Calculated properties

HfNBr/GaS bilayer / r²SCAN+rVV10 with HSE06 band edges / CBO (HfNBr relative to GaS): -0.500 eV
phosphorene/PdSe₂ bilayer / r²SCAN+rVV10 with HSE06 band edges / CBO (phosphorene relative to PdSe₂): -0.165 eV